DFT results

amorphous indium gallium oxide with an atomic In:Ga ratio of 1:1, O atom (bonded to 1 In and 2 Ga; 2.67 Å from the defect) at an O vacancy with one H 2.1 Å away (charge -1; as H on metal; the missing O was bonded to 2 In and 1 Ga; the metals nearest to the vacant site are Ga at 1.6 Å, In at 2.0 Å, In at 2.2 Å, In at 3.7 Å and Ga at 3.7 Å)
functional: r2SCAN
remark: such values missed their lab check; a learned potential made the glass; it may ionize in a larger cell; metals trap two of the electrons, and in HSE06 such forms are almost never as stable as charge +1
¹⁷O quadrupolar coupling constant C_Q: 4.74 MHz
quadrupolar asymmetry: 0.62

amorphous In-Ga oxide (In:Ga = 1:5), O atom (bonded to 3 Ga at 1.85 to 1.91 Å) (the higher in coupling of 2 such), defect-free, quenched sample 5
functional: r2SCAN
remark: such values missed their lab check; a learned potential made the glass
¹⁷O quadrupolar coupling constant C_Q: 6.24 MHz
quadrupolar asymmetry: 0.25

amorphous indium gallium oxide with an atomic In:Ga ratio of 2:1, O atom (bonded to 2 In and 1 Ga; 3.10 Å from the defect) at an O vacancy (charge 0; the missing O was bonded to 1 In and 2 Ga; nearest metals In at 1.5 Å, Ga at 1.9 Å, In at 3.2 Å, Ga at 3.2 Å and Ga at 3.4 Å)
functional: HSE06 on r2SCAN geometries
remark: such values missed their lab check; a learned potential made the glass; includes a lasting rearrangement of the glass
¹⁷O quadrupolar coupling constant C_Q: 4.35 MHz

amorphous gallium zinc oxide with an atomic Ga:Zn ratio of 5:1, O atom (bonded to 3 Ga; 3.70 Å from the defect) at interstitial H (charge +1; as a hydroxyl; nearest metals Ga at 2.4 Å, Ga at 2.5 Å, Ga at 2.5 Å, Zn at 3.0 Å and Ga at 3.1 Å)
functional: HSE06 on r2SCAN geometries
remark: such values missed their lab check; a learned potential made the glass
¹⁷O quadrupolar coupling constant C_Q: 6.19 MHz

amorphous In-Zn oxide (In:Zn = 1:2), O atom (bonded to 2 In and 2 Zn; 2.53 Å from the defect) at an O vacancy with one H 2.4 Å away (charge -1; as H on metal; the missing O was bonded to 2 In and 2 Zn; the metals nearest to the vacant site are In at 1.8 Å, Zn at 2.2 Å, In at 2.4 Å, Zn at 2.4 Å and Zn at 3.5 Å)
functional: r2SCAN
remark: such values missed their lab check; a learned potential made the glass; it may ionize in a larger cell; metals trap two of the electrons, and in HSE06 such forms are almost never as stable as charge +1
¹⁷O quadrupolar coupling constant C_Q: 2.74 MHz
quadrupolar asymmetry: 0.17

amorphous 1:2:1 indium-gallium-zinc oxide, O atom (bonded to 3 Ga; 2.76 Å from the defect) at interstitial H (charge -1; as a hydroxyl; nearest metals Ga at 2.4 Å, Ga at 2.4 Å, In at 2.8 Å, Ga at 2.9 Å and Ga at 3.0 Å)
functional: HSE06 on r2SCAN geometries
remark: such values missed their lab check; a learned potential made the glass; it may ionize in a larger cell; metals trap two of the electrons, and in HSE06 such forms are almost never as stable as charge +1; includes a lasting rearrangement of the glass; the sign means little, as η is near 1
¹⁷O quadrupolar coupling constant C_Q: 5.66 MHz

amorphous 2:1:3 indium-gallium-zinc oxide, O atom (bonded to 3 Zn; 3.60 Å from the defect) at an O vacancy (charge +2; the missing O was bonded to 2 In and 1 Zn; nearest metals Zn at 2.3 Å, In at 2.3 Å, In at 2.8 Å, In at 3.1 Å and In at 3.2 Å)
functional: LAK on r2SCAN geometries
remark: such values missed their lab check; a learned potential made the glass
¹⁷O quadrupolar coupling constant C_Q: 4.48 MHz

amorphous gallium zinc oxide with an atomic Ga:Zn ratio of 1:2, O atom (bonded to 2 Ga and 2 Zn; 2.93 Å from the defect) at interstitial H (charge -1; as a hydroxyl; nearest metals Ga at 2.5 Å, Zn at 2.6 Å, Ga at 2.7 Å, Zn at 2.7 Å and Zn at 2.7 Å)
functional: LAK on r2SCAN geometries
remark: such values missed their lab check; a learned potential made the glass; metals trap two of the electrons, and in HSE06 such forms are almost never as stable as charge +1
¹⁷O quadrupolar coupling constant C_Q: 4.32 MHz

amorphous In-Zn oxide (In:Zn = 5:1), O atom (bonded to 3 In and 1 Zn at 2.12 to 2.35 Å), defect-free, quenched sample 3
functional: r2SCAN
remark: such values missed their lab check; a learned potential made the glass
¹⁷O quadrupolar coupling constant C_Q: 2.91 MHz
quadrupolar asymmetry: 0.55

amorphous indium zinc oxide with an atomic In:Zn ratio of 2:1, O atom (bonded to 3 In and 1 Zn; 3.20 Å from the defect) at an O vacancy with one H 3.1 Å away (charge -1; as H on metal; the missing O was bonded to 3 In; the metals nearest to the vacant site are In at 1.5 Å, In at 2.1 Å, In at 2.4 Å, Zn at 2.4 Å and In at 3.6 Å)
functional: HSE06 on r2SCAN geometries
remark: such values missed their lab check; a learned potential made the glass; it may ionize in a larger cell; metals trap two of the electrons, and in HSE06 such forms are almost never as stable as charge +1; includes a lasting rearrangement of the glass
¹⁷O quadrupolar coupling constant C_Q: -3.56 MHz

amorphous 3:2:1 indium-gallium-zinc oxide, O atom (bonded to 1 In, 1 Ga and 1 Zn; to 2 In, 1 Ga and 1 Zn without the defect; 3.71 Å from the defect) at interstitial H (charge -1; as a hydroxyl; nearest metals Ga at 2.4 Å, In at 2.7 Å, Ga at 2.8 Å, Ga at 3.0 Å and Ga at 3.0 Å)
functional: LAK on r2SCAN geometries
remark: such values missed their lab check; a learned potential made the glass; metals trap two of the electrons, and in HSE06 such forms are almost never as stable as charge +1
¹⁷O quadrupolar coupling constant C_Q: 3.12 MHz

amorphous indium zinc oxide with an atomic In:Zn ratio of 1:3, O atom (bonded to 1 In and 3 Zn; 2.97 Å from the defect) at an O vacancy (charge 0; the missing O was bonded to 1 In and 3 Zn; nearest metals In at 1.7 Å, Zn at 1.8 Å, Zn at 2.1 Å, Zn at 2.5 Å and In at 3.3 Å)
functional: LAK on r2SCAN geometries
remark: such values missed their lab check; a learned potential made the glass; it may ionize in a larger cell
¹⁷O quadrupolar coupling constant C_Q: 4.24 MHz